Computed values

| Compound | Case | Theory | Remark | E_rel of the parent crystal (reference: bulk monoclinic P21/c) [meV per cation] |
|---|---|---|---|---|
| polar o-phase (Pca21) ZrO2 (001) film with 6 layers of metal ions and vacuum on both sides | polar c axis, 1 HF adsorbed on each surface per 27 Å² cell, surfaces labeled by the as-cut polarization | r2SCAN on r2SCAN+rVV10 geometries | not checked against measurements | 50.0 |
| isolated slab with 6 metal-atom layers built from bulk P42/nmc HfO2 in the (110) orientation | indexing cell 3.6 Å × 3.6 Å × 5.2 Å, NH3 uptake of 2 per 26 Å² per side | r2SCAN on r2SCAN+rVV10 geometries | not checked against measurements | 147.5 |
| isolated slab with 6 metal-atom layers built from bulk P42/nmc Hf0.5Zr0.5O2 in the (001) orientation | indexed on a 3.6 × 3.6 × 5.2 Å cell, Hf and Zr in alternate planes, with 1 × (3 O replaced by 2 N) on each face per 26 Å² cell | HSE06 on r2SCAN+rVV10 geometries | not checked against measurements | 124.3 |